KCaAs [P4/nmm] was studied in PET-MAD-S 1.6 (machine-learned potential), where its elastic modulus C44 equals 6.86 GPa, its Poisson's ratio (Hill) equals 0.290, its longitudinal sound speed in the polycrystalline material equals 3.949 km s⁻¹, its polycrystalline transverse sound velocity equals 2.149 km s⁻¹ and its Debye temperature from elastic constants equals 221.9 K.